DFT results

HfMnSb (hafnium manganese antimonide) (P6₃/mmc) by DFT-r2SCAN => volume 19.0 Å³ per atom
CoPS (Pca2₁) by DFT-r2SCAN => energy of formation -0.61 eV per atom
Y-Ni-Tl compound YNiTl₂ (Cmcm) by DFT-r2SCAN => volume 21.5 Å³ per atom
LaRu₂As₂ (lanthanum ruthenium arsenide) (I4/mmm) by r2SCAN+rVV10 => bulk modulus 112 GPa
Rb2NaTlW2O8 (P-3m1) by DFT-HSE06 => energy of formation -2.03 eV per atom
Fe₂OCl₄ (P-1) by r2SCANh => calculated band gap 3.03 eV
MnB₂O₄ (C2/c) by r2SCAN+U => energy above competing phases 27 meV/atom
FeRhAs₄ (iron rhodium arsenide) (P2/m) by DFT-r2SCAN => net moment 0.00 μB per atom
Cs₂CuAuCl₆ (cesium copper gold chloride) (I4/mmm) by DFT-HSE06 => calculated least direct gap 1.58 eV, density 3.97 g/cm³, energy above competing phases 20 meV/atom
Cs₂KBiBr₆ (cesium potassium bismuth bromide) (C2/m) by r2SCAN+rVV10 => net moment 0.00 μB per atom
Fe-Rh-Al compound Fe₂RhAl₂ (Cmmm) by DFT-r2SCAN => volume 12.8 Å³ per atom
LaTa₂O₆ (lanthanum tantalum oxide) (C2/c) by DFT-r2SCAN (remark: the magnetic order is undecided) => largest atomic moment 0.17 μB, magnetisation 0.00 T, size of the spin polarisation at Fermi level 0.0 %, lead of parallel spins over the best other order -1 meV per magnetic atom